Computed values

crystal; space group; functional; result
Rh2SiSb; Pmc21; DFT (r2SCAN); "5p orbital population per Sb atom (occupied states) 3.1; mean energy of the filled antimony 5p states measured from the Fermi level -4.29 eV"
Ni7In2GaAs2; C2/m; DFT (r2SCAN); "3d orbital population per Ni atom (occupied states) 8.9; mean energy of the filled nickel 3d states measured from the Fermi level -2.01 eV; 5s orbital population per In atom (occupied states) 1.3; mean energy of the filled indium 5s states measured from the Fermi level -5.62 eV; 5p orbital population per In atom (occupied states) 1.9; mean energy of the filled indium 5p states measured from the Fermi level -3.80 eV"
Y3Ni6Si2; Im-3m; DFT (r2SCAN); "4d orbital population per Y atom (occupied states) 2.3; mean energy of the filled yttrium 4d states measured from the Fermi level -2.52 eV; 3d orbital population per Ni atom (occupied states) 8.9; mean energy of the filled nickel 3d states measured from the Fermi level -2.13 eV; 3p orbital population per Si atom (occupied states) 3.2; mean energy of the filled silicon 3p states measured from the Fermi level -3.77 eV"
C10H8CdN6Se2; P2_1/c; r²SCAN+rVV10; "1s orbital population per H atom (occupied states) 0.7; occupied H 1s band center relative to the valence band maximum -6.36 eV; 4p orbital population per Se atom (occupied states) 4.3; occupied Se 4p band center relative to the valence band maximum -1.55 eV"
TaWMoCr; F-43m; DFT (r2SCAN); "5d orbital population per Ta atom (occupied states) 3.9; mean energy of the filled tantalum 5d states measured from the Fermi level -2.43 eV; 5d orbital population per W atom (occupied states) 4.8; mean energy of the filled tungsten 5d states measured from the Fermi level -2.63 eV; 4d orbital population per Mo atom (occupied states) 5.3; mean energy of the filled molybdenum 4d states measured from the Fermi level -2.59 eV"
CsTlZrF6; P312; DFT (r2SCAN); "5p orbital population per Cs atom (occupied states) 6.0; occupied Cs 5p band center relative to the valence band maximum -5.25 eV; 6s orbital population per Tl atom (occupied states) 1.9; occupied Tl 6s band center relative to the valence band maximum -1.43 eV; 6p orbital population per Tl atom (occupied states) 0.3; occupied Tl 6p band center relative to the valence band maximum -2.66 eV"
LiNiGeO4; Imma; r²SCAN+U; "3d orbital population per Ni atom (occupied states) 8.1; occupied Ni 3d band center relative to the valence band maximum -3.68 eV; 4s orbital population per Ge atom (occupied states) 0.6; occupied Ge 4s band center relative to the valence band maximum -8.04 eV; 4p orbital population per Ge atom (occupied states) 0.9; occupied Ge 4p band center relative to the valence band maximum -5.21 eV"
RbNbO(SO4)2; Pnma; DFT (r2SCAN); "2p orbital population per O atom (occupied states) 4.8; occupied O 2p band center relative to the valence band maximum -2.69 eV"
LaMn2B6; Immm; DFT (r2SCAN); "5d orbital population per La atom (occupied states) 2.1; mean energy of the filled lanthanum 5d states measured from the Fermi level -4.08 eV; 4f orbital population per La atom (occupied states) 0.3; mean energy of the filled lanthanum 4f states measured from the Fermi level -2.20 eV; 3d orbital population per Mn atom (occupied states) 5.7; mean energy of the filled manganese 3d states measured from the Fermi level -2.85 eV"
BaYMg4; F-43m; DFT (r2SCAN); "5p orbital population per Ba atom (occupied states) 6.0; mean energy of the filled barium 5p states measured from the Fermi level -13.74 eV; 4d orbital population per Y atom (occupied states) 2.4; mean energy of the filled yttrium 4d states measured from the Fermi level -0.91 eV"
Zr3TiNb3N8; R-3m; DFT (r2SCAN); "2p orbital population per N atom (occupied states) 4.1; mean energy of the filled nitrogen 2p states measured from the Fermi level -5.11 eV"
VRh6Ga; P4/mmm; DFT (r2SCAN); "3d orbital population per V atom (occupied states) 3.7; mean energy of the filled vanadium 3d states measured from the Fermi level -2.33 eV; 4d orbital population per Rh atom (occupied states) 8.2; mean energy of the filled rhodium 4d states measured from the Fermi level -2.86 eV; 4s orbital population per Ga atom (occupied states) 1.2; mean energy of the filled gallium 4s states measured from the Fermi level -6.87 eV"
Y8Ga3Te4Se; R-3m; r²SCAN+rVV10; "5s orbital population per Te atom (occupied states) 1.6; mean energy of the filled tellurium 5s states measured from the Fermi level -12.14 eV; 5p orbital population per Te atom (occupied states) 4.5; mean energy of the filled tellurium 5p states measured from the Fermi level -3.76 eV; 4p orbital population per Se atom (occupied states) 4.6; mean energy of the filled selenium 4p states measured from the Fermi level -4.49 eV"
C5H4OS3; P2_1/c; r²SCAN+rVV10; "2p orbital population per C atom (occupied states) 2.6; occupied C 2p band center relative to the valence band maximum -5.88 eV; 1s orbital population per H atom (occupied states) 0.7; occupied H 1s band center relative to the valence band maximum -6.07 eV; 2p orbital population per O atom (occupied states) 4.6; occupied O 2p band center relative to the valence band maximum -4.77 eV"
Sr2UVS6; P-1; DFT (r2SCAN); "6d orbital population per U atom (occupied states) 2.8; 5f orbital population per U atom (occupied states) 2.9; occupied U 5f band center relative to the valence band maximum -1.29 eV; 3d orbital population per V atom (occupied states) 3.6; occupied V 3d band center relative to the valence band maximum -2.15 eV; 3p orbital population per S atom (occupied states) 4.8"
Ti2NiB2; Cmmm; DFT (r2SCAN); "3d orbital population per Ti atom (occupied states) 2.9; mean energy of the filled titanium 3d states measured from the Fermi level -2.33 eV; 3d orbital population per Ni atom (occupied states) 8.7; mean energy of the filled nickel 3d states measured from the Fermi level -2.37 eV; 2p orbital population per B atom (occupied states) 2.7; mean energy of the filled boron 2p states measured from the Fermi level -4.04 eV"